Simulation summary

Calculations on a Ga atom (bonded to 4 O; 2.86 Å from the defect) at an O vacancy holding two H (charge +2; as one H on metal and a hydroxyl; the missing O was bonded to 3 In; nearest metals In at 2.0 Å, In at 2.1 Å, In at 2.3 Å, Zn at 3.1 Å and In at 3.2 Å) in amorphous InGaZnO4 with LAK on r2SCAN geometries (remark: such values missed their lab check; a learned potential made the glass) yield a C_Q (e²qQ/h) of ⁷¹Ga of -18.8 MHz.